Calculated properties

diamond-cubic Ge in Fd-3m, Sb–vacancy pair (Sb_Ge–V_Ge), at the measured lattice, charge 0, spin 1/2, about Cs symmetry, nucleus: Sb with 3 Ge at 2.64 to 2.66 Å, part of the defect, 3.56 Å from the atom with the most spin / PBEsol on HSE06 geometries (remark: another electronic state than HSE06's; the isotropic part lacks core polarization; in a test radical the isotropic part was over 25% off the all-electron value) / isotropic HFCC a_iso of antimony-121 282 MHz / anisotropic HFCC A_dip(¹²¹Sb) (with A∥ = A_iso + 2A_dip) -10.9 MHz